Computed values

With PET-OMat-S (machine-learned potential), we obtain for AuTa2 (C2/m, #12) a bulk modulus B0 of 174 GPa.
With r²SCAN, we obtain for SnTi3 (Pm-3m, #221) a bulk modulus B0 of 121 GPa.
With GGA-PBEsol, we obtain for MoTa4Nb (C2/m, #12) a bulk modulus B0 of 212 GPa.
With PET-OMat-S (machine-learned potential), we obtain for SiGe7 (P-4m2) a bulk modulus B0 of 59 GPa.
With GGA-PBEsol, we obtain for MgPd5Al4 (P4/mmm) a bulk modulus B0 of 146 GPa.
Calculations on Bi3O4Cl (P4/mmm, #123) (at the lattice parameters of Bi3O4Br) with r²SCAN yield a bulk modulus B0 of 59 GPa.
Calculations on ZrNi2Hg3 (P6/mmm) with PET-OMat-S (machine-learned potential) yield a bulk modulus B0 of 111 GPa.
With PET-MAD-S 1.6 (machine-learned potential), we obtain for Pb3HgS3Se (Pmmm, #47) a bulk modulus B0 of 56 GPa.
With rVV10, we obtain for C14H10B2Cl4O4 (P-1) a bulk modulus B0 of 13 GPa.
With HSE, we obtain for MgEu4Sr (P4/mmm, #123) a bulk modulus B0 of 13 GPa.
With r2SCAN+rVV10, we obtain for CoCl3 (C2/m, #12) a bulk modulus B0 of 31 GPa.
Calculations on Ni4Pt3Mn (P4/mmm, #123) with DFT-LDA (remark: not the ground state; doubtful: the cell isn't fully relaxed) yield a bulk modulus B0 of 143 GPa.
Calculations on BiPbAg4 (F-43m, #216) with r²SCAN yield a bulk modulus B0 of 74 GPa.
Calculations on CsSmSe2 (R-3m, #166) with PET-OMat-S (machine-learned potential) yield a bulk modulus B0 of 33 GPa.
With GGA-PBEsol, we obtain for Hf2CN4 (P-3m1, #164) a bulk modulus B0 of 181 GPa.
With PET-OMat-S (machine-learned potential), we obtain for Ti3Si (Pm-3n, #223) a bulk modulus B0 of 120 GPa.
Calculations on Al5GaIr6 (Cmmm, #65) with SevenNet-0 (machine-learned potential) yield a bulk modulus B0 of 236 GPa.
Calculations on Co6Hf4CdMg3 (Pm, #6) with PET-OMat-S (machine-learned potential) yield a bulk modulus B0 of 109 GPa.
With PET-OMat-S (machine-learned potential), we obtain for CuSc6TeSe (P-62c, #190) a bulk modulus B0 of 72 GPa.
With SevenNet-l3i5 (machine-learned potential), we obtain for SnIn2Zr5 (I4/mmm, #139) a bulk modulus B0 of 97 GPa.
Calculations on BiSbTe (Pnma, #62) with vdW-DF2 yield a bulk modulus B0 of 16 GPa.
With r2SCAN+D3(BJ), we obtain for Pt2TiS3Se3 (P3m1, #156) (at the lattice parameters of HfPt2S3Se3) a bulk modulus B0 of 36 GPa.
With HSE, we obtain for RuSc2Mg (P4/mmm, #123) a bulk modulus B0 of 73 GPa.
Calculations on Sn4N5 (C2/m, #12) with MACE-MPA-0 (machine-learned potential) yield a bulk modulus B0 of 125 GPa.